Calculated properties

the gas-phase dissociative ionization e⁻ + CoCl2(OH2) → CoCl2⁺ + H2O + 2 e⁻ was studied in r2SCAN-D4//ωB97X-D3(BJ) (remark: not checked against measurements), where its thermochemical onset at 0 K equals 10.64 eV.
Within B2GP-PLYP-D3(BJ)//ωB97X-D3(BJ), the gas-phase dissociative ionization e⁻ + HfH3(SH) → HfH3⁺ + SH + 2 e⁻ (remark: not checked against measurements) is found to have a thermochemical onset at 0 K of 11.69 eV.
Within ωB97M-V//ωB97X-D3(BJ), the gas-phase dissociative ionization e⁻ + SnMe(NH2) → SnMe⁺ + NH2 + 2 e⁻ (remark: not checked against measurements) is found to have a thermochemical onset at 0 K of 9.96 eV.
Within r2SCAN-D4//ωB97X-D3(BJ), the gas-phase dissociative ionization e⁻ + SiMe2(OiPr) → SiMe(OiPr)⁺ + CH3 + 2 e⁻ (remark: not checked against measurements) is found to have a thermochemical onset at 0 K of 9.73 eV.
the electron-induced loss of a singly charged chlorine cation from gas-phase InCl<sub>2</sub>(PH<sub>3</sub>) leaving neutral InCl(PH<sub>3</sub>) and 2 free electrons was studied in CCSD(T)//ωB97X-D3(BJ) (remark: not checked against measurements), where its thermochemical onset at 0 K equals 14.93 eV.
the electron-induced heterolytic cleavage BOF → BO⁺ + F⁻ in the gas phase was studied in PBE0-D3(BJ)//ωB97X-D3(BJ) (remark: not checked against measurements), where its thermochemical onset at 0 K equals 16.81 eV.
the gas-phase dissociative ionization e⁻ + 2-C5F8 → CF3CFCCCF3⁺ + F + 2 e⁻ (parent molecule: octafluoro-2-pentyne) was studied in r2SCAN-D4//ωB97X-D3(BJ), where its thermochemical onset at 0 K equals 13.49 eV.
the gas-phase dissociative ionization e⁻ + Ti(tBu)Cl3 → TiCl3⁺ + tBu + 2 e⁻ was studied in PBE0-D3(BJ)//ωB97X-D3(BJ) (remark: not checked against measurements), where its thermochemical onset at 0 K equals 10.84 eV.